AlN2Ti (space group I4_1/amd), B_i migration, B kicks out N and takes its lattice site en route | PBEsol on rescaled r2SCAN geometries (remark: not checked against measurements) | migration barrier for diffusion in three dimensions (without zero-point energy): 1.08 eV | migration barrier for diffusion in three dimensions (with zero-point energy from r2SCAN): 1.04 eV
AlCo (space group Pm-3m), Br_i migration | PBEsol on rescaled r2SCAN geometries (remark: not checked against measurements; run without spin, though r2SCAN would give the crystal moments; the small cell strains the interstitial, raising its energy; the small cell strains the saddle, raising its energy) | migration barrier for diffusion in three dimensions (without zero-point energy): 0.49 eV | migration barrier for diffusion in three dimensions (with zero-point energy from r2SCAN): 0.48 eV
O2Ru (space group P4_2/mnm), He_i migration | PBEsol on rescaled r2SCAN geometries (remark: not checked against measurements; run without spin, though r2SCAN would give the crystal moments) | migration barrier for diffusion in three dimensions (without zero-point energy): 1.50 eV | migration barrier for diffusion in three dimensions (with zero-point energy from r2SCAN): 1.52 eV
Si3Ti5 (space group P6_3/mcm), Ar_i migration | r2SCAN+rVV10 on rescaled r2SCAN geometries (remark: not checked against measurements) | migration barrier for diffusion in three dimensions (without zero-point energy): 6.09 eV | migration barrier for diffusion in three dimensions (with zero-point energy from r2SCAN): 6.09 eV
MoN (space group Pnma), C migration by the interstitial mechanism, at rest C takes a site of N and pushes that atom out | RPBE on rescaled r2SCAN geometries (remark: not checked against measurements; a lower path may have been missed; reaching this path from the most stable site may cost more) | migration barrier for diffusion in three dimensions (without zero-point energy): 3.73 eV | migration barrier for diffusion in three dimensions (with zero-point energy from r2SCAN): 3.71 eV
CNb (space group Fm-3m), F_i migration, in its equilibrium configuration F kicks out a host C atom and occupies its site | r2SCAN+rVV10 on rescaled r2SCAN geometries (remark: not checked against measurements) | migration barrier for diffusion in three dimensions (without zero-point energy): 2.07 eV | migration barrier for diffusion in three dimensions (with zero-point energy from r2SCAN): 2.09 eV
CW (space group P-6m2), Cl_i migration, in its equilibrium configuration Cl kicks out a host C atom and occupies its site | r2SCAN+rVV10 on rescaled r2SCAN geometries (remark: not checked against measurements; the small cell strains the interstitial, raising its energy; the small cell strains the saddle, raising its energy; a lower path may have been missed) | migration barrier for diffusion in three dimensions (without zero-point energy): 4.91 eV | migration barrier for diffusion in three dimensions (with zero-point energy from r2SCAN): 4.90 eV
Pd2Si (space group P-62m), B_i migration | RPBE on rescaled r2SCAN geometries (remark: not checked against measurements) | migration barrier for diffusion in three dimensions (without zero-point energy): 1.10 eV | migration barrier for diffusion in three dimensions (with zero-point energy from r2SCAN): 1.10 eV
Ta2N (space group P-31m), Ar migration by the interstitial mechanism | RPBE on rescaled r2SCAN geometries (remark: not checked against measurements; the lowest interstitial has a host atom off its site, which may take a high barrier to reach; in the undisturbed crystal it would dissolve less, bind to vacancies more strongly and perhaps move faster; the small cell strains the saddle, raising its energy) | migration barrier for diffusion in three dimensions (without zero-point energy): 1.19 eV | migration barrier for diffusion in three dimensions (with zero-point energy from r2SCAN): 1.19 eV
RhSi (space group Pnma), I_i migration, in its equilibrium configuration I kicks out a host Si atom and occupies its site | PBEsol on rescaled r2SCAN geometries (remark: not checked against measurements; the lowest interstitial has a host atom off its site, which may take a high barrier to reach; the small cell strains the interstitial, raising its energy; the small cell strains the saddle, raising its energy; a lower path may have been missed) | migration barrier for diffusion in three dimensions (without zero-point energy): 2.91 eV | migration barrier for diffusion in three dimensions (with zero-point energy from r2SCAN): 2.89 eV
Os (space group P6_3/mmc), N_i migration | r2SCAN+rVV10 on rescaled r2SCAN geometries (remark: the same calculation in r2SCAN missed its lab check on diffusivities; reaching this path from the most stable site may cost more) | migration barrier for diffusion in three dimensions (without zero-point energy): 1.71 eV | migration barrier for diffusion in three dimensions (with zero-point energy from r2SCAN): 1.66 eV
NiSi (space group Pnma), P_i migration, in its equilibrium configuration P kicks out a host Si atom and occupies its site | r²SCAN (remark: not checked against measurements; the lowest interstitial has a host atom off its site, which may take a high barrier to reach; in the undisturbed crystal it would dissolve less, bind to vacancies much more strongly and perhaps move faster; reaching this path from the most stable site may cost more) | migration barrier for diffusion in three dimensions (without zero-point energy): 1.88 eV | migration barrier for diffusion in three dimensions (with zero-point energy): 1.87 eV
Mo3Si (space group Pm-3n), C_i migration | r2SCAN+rVV10 on rescaled r2SCAN geometries (remark: not checked against measurements) | migration barrier for diffusion in three dimensions (without zero-point energy): 0.38 eV | migration barrier for diffusion in three dimensions (with zero-point energy from r2SCAN): 0.36 eV
Al3Ni2 (space group P-3m1), Ar_i migration | r2SCAN+rVV10 on rescaled r2SCAN geometries (remark: not checked against measurements; reaching this path from the most stable site may cost more) | migration barrier for diffusion in three dimensions (without zero-point energy): 3.25 eV | migration barrier for diffusion in three dimensions (with zero-point energy from r2SCAN): 3.23 eV